Simulation summary

Q: What does r2SCAN give for Ca4AuIn in C2/c?
A: The volume-normalised absorption cross-section of a small spherical particle in water over 400–700 nm is 50 μm²/μm³ and the volume-normalised absorption cross-section of a small spherical particle in water over 700–1350 nm is 6.4 μm²/μm³.

Task: estimate the r2SCAN result for TiNi₂Zn in No. 225.
Answer: imaginary part of the interband dielectric function at 0.5 eV 47, imaginary part of the interband dielectric function at 0.75 eV 60, imaginary part of the interband dielectric function at 1 eV 25, imaginary part of the interband dielectric function at 1.25 eV 9.7, imaginary part of the interband dielectric function at 1.5 eV 7.8 and imaginary part of the interband dielectric function at 2 eV 24

Task: estimate the r2SCAN+U result for Fe₁₉Si₁₂O₄₈ in No. 2.
Answer: mean Bader atomic volume of iron 8.9 Å³, mean Bader atomic volume of silicon 2.8 Å³ and mean Bader atomic volume of oxygen 13.9 Å³

Q: What does r2SCAN give for V₄Cr₃Ru₂ in No. 164?
A: The vanadium 3d density of states at the Fermi energy per eV per vanadium atom is 0.36, the chromium 3d density of states at the Fermi energy per eV per chromium atom is 0.20 and the ruthenium 4d density of states at the Fermi energy per eV per ruthenium atom is 0.18.